Calculated properties

1. Cu₂SO₄ (Fddd, orthorhombic): derived from HSE06, and from the study of self-trapping (r2SCAN, with the carrier's self-interaction removed), with any spin-orbit correction calculated band gap (including any spin-orbit correction) minus the self-trapped hole level depth 2.61 eV
2. TlTc2O8 (P-1): r2SCAN+rVV10 calculated Eg 2.14 eV
3. Nb₈O₇N₉ (P1, triclinic): DFT (r2SCAN) (remark: the magnetic order is undecided) total magnetic moment per atom 0.04 μB/atom
4. FeB (Cmcm), (111) surface: DFT (r2SCAN) hydrogen adsorption energy calculated with the r²SCAN functional -0.43 eV, DFT-r2SCAN CH₃ adsorption energy 0.13 eV, r²SCAN adsorption energy difference ΔE_H − ΔE_CH₃ -0.57 eV
5. intermetallic TiMnAl (P4₁22, tetragonal): DFT (r2SCAN) total magnetic moment per atom 0.14 μB/atom
6. spinel ZnFe₂O₄ (Fd-3m, cubic), (1 0 0) slab: r2SCAN+U (remark: may be polar) specific surface energy 1.51 J/m2
7. Ba₄Ge₃O₁₀ (C2/c, monoclinic): DFT (r2SCAN) mass per unit volume 5.36 g/cm^3, signed distance to the hull of all other phases (positive above) 36 meV per atom, E_coh 5.39 eV/atom
8. intermetallic Sr₂Pt (Fm-3m, cubic): r2SCAN+rVV10 mass per unit volume 6.30 g/cm^3, signed distance to the hull of all other phases (positive above) 1 meV per atom, E_coh 4.01 eV/atom, density of states at the Fermi energy 0.09 per eV per atom